DFT results

Within DFT (PBEsol), trigonal Li2N2Ti (P-3m1) (on the lattice of Li2HfN2) is found to have a calculated E_gap of 1.06 eV.
Within HSEsol, BaCaZn2Al2 (P-3m1) is found to have a calculated E_gap of 0.00 eV.
rhombohedral Al4AsP3 (R3m) (at 8 GPa) was studied in HSE06 hybrid DFT, where its calculated E_gap equals 1.83 eV.
Within DFT (PBEsol), Al8In (I4/mmm) is found to have a calculated E_gap of 0.00 eV.